DFT results

Crystal; Case; Functional; Remark; Result
polar orthorhombic (Pca21) HfO2 with Si on 6.25% of the cation sites; (111) film at -1% biaxial strain, one quasi-random Hf30Si2O64 cell, uniform polarization reversal with the polar and spacer layers swapping roles; r2SCAN+rVV10; "not checked against measurements; another path to the same state is lower"; ferroelectric switching energy barrier 38.7 meV per formula unit
polar orthorhombic (Pca21) ZrO2; (001) film at +3% biaxial strain, uniform polarization reversal with oxygen crossing the cation planes, through Pbcm; HSE06 on r2SCAN+rVV10 geometries; not checked against measurements; ferroelectric switching energy barrier 193.3 meV per formula unit
Y-doped polar orthorhombic ZrO2 (Pca2₁) with Y on 6.25% of cation sites and charge-compensating vacancies on 1.56% of O sites; (001) film with εxx = εyy = -2% in the film plane, one Zr30Y2O63 SQS supercell, homogeneous reversal via space group Pbcm, O atoms traversing the cation planes; r2SCAN; not checked against measurements; "ferroelectric switching energy barrier 130.8 meV per formula unit; ΔE between final and initial polarization states, E_final − E_initial, with dopants kept on their original sites 2.2 meV per formula unit; spontaneous polarization Ps (half the switched charge along c) 66.4 μC/cm2"
polar o-ZrO2 (Pca2_1) with a cation sublattice that is 12.5% V and 3.12% vacant, the vacancies compensating the V; all stresses relaxed to zero, one SQS model Zr27V4O64, homogeneous (not domain-wall) switching with polar and spacer layers swapped; LDA; not checked against measurements; "ferroelectric switching energy barrier 50.2 meV per formula unit; ΔE between final and initial polarization states, E_final − E_initial, with dopants kept on their original sites 17.4 meV per formula unit; spontaneous polarization Ps (half the switched charge along c) 46.5 μC/cm2"
polar orthorhombic HfO2 (space group Pca2_1) with 3.12% of the cations replaced by Gd and 3.12% by Nb; stress-free, one Hf30GdNbO64 SQS, homogeneous ferroelectric reversal along the tetragonal-mediated path; r2SCAN; not checked against measurements; "ferroelectric switching energy barrier 72.5 meV per formula unit; ΔE between final and initial polarization states, E_final − E_initial, with dopants kept on their original sites -2.1 meV per formula unit; spontaneous polarization Ps (half the switched charge along c) 51.7 μC/cm2"
wurtzite AlN with 16.7% In on the cation sublattice; film orientation (0001), biaxial strain -1%, one Al40In8N48 SQS, switching path: uniform, via layered hexagonal; r2SCAN; not checked against measurements; "ferroelectric switching energy barrier 582.8 meV per formula unit; ΔE between final and initial polarization states, E_final − E_initial, with dopants kept on their original sites 0.4 meV per formula unit; spontaneous polarization Ps (half the switched charge along c) 134.6 μC/cm2"
Ca-Hf co-doped wurtzite GaN with 4.17% Ca and 4.17% Hf on the cation sites; zero stress, one Ga44Ca2Hf2N48 SQS supercell, coherent switching path through the planar layered-hexagonal structure; PBEsol; not checked against measurements; "ferroelectric switching energy barrier 389.7 meV per formula unit; ΔE between final and initial polarization states, E_final − E_initial, with dopants kept on their original sites 3.4 meV per formula unit; spontaneous polarization Ps (half the switched charge along c) 129.1 μC/cm2"
Al-doped polar orthorhombic HfO2 (Pca2₁) with Al on 18.8% of cation sites and charge-compensating vacancies on 4.69% of O sites; fully relaxed, one Hf26Al6O61 SQS, lowest unconstrained polarization switching pathway found for 32 f.u.; r2SCAN+rVV10; "not checked against measurements; the polar phase is strongly distorted"; ferroelectric switching energy barrier 6.8 meV per formula unit
Ca-doped polar orthorhombic ZrO2 (Pca2₁) with Ca on 3.12% of cation sites and charge-compensating vacancies on 1.56% of O sites; (111) film with εxx = εyy = +1% in the film plane, one Zr31CaO63 SQS supercell, homogeneous reversal via space group Pbcm, O atoms traversing the cation planes; r2SCAN+rVV10; not checked against measurements; "ferroelectric switching energy barrier 137.7 meV per formula unit; ΔE between final and initial polarization states, E_final − E_initial, with dopants kept on their original sites -0.4 meV per formula unit; spontaneous polarization Ps (half the switched charge along c) 66.9 μC/cm2; out-of-plane component of the spontaneous polarization (Ps) 38.5 μC/cm2"
polar orthorhombic (Pca21) HfO2 with Zr on 50% of the cation sites; all stresses relaxed to zero, one SQS model Hf16Zr16O64, homogeneous (not domain-wall) switching with polar and spacer layers swapped; PBEsol; "not checked against measurements; another path to the same state is lower"; ferroelectric switching energy barrier 97.7 meV per formula unit
Pca2₁ Hf0.25Zr0.75O2; stress-free, one Zr24Hf8O64 SQS, homogeneous ferroelectric reversal along the tetragonal-mediated path; PBEsol; not checked against measurements; "ferroelectric switching energy barrier 49.9 meV per formula unit; spontaneous polarization Ps (half the switched charge along c) 54.4 μC/cm2"
Lu-doped polar orthorhombic ZrO2 (Pca2₁) with Lu on 6.25% of cation sites and charge-compensating vacancies on 1.56% of O sites; zero pressure, single Zr30Lu2O63 SQS realization, uniform (no nucleation or domain walls) switching via Pbcm with through-plane O displacement past the cations; r2SCAN; not checked against measurements; "ferroelectric switching energy barrier 147.9 meV per formula unit; ΔE between final and initial polarization states, E_final − E_initial, with dopants kept on their original sites 2.0 meV per formula unit; spontaneous polarization Ps (half the switched charge along c) 67.6 μC/cm2"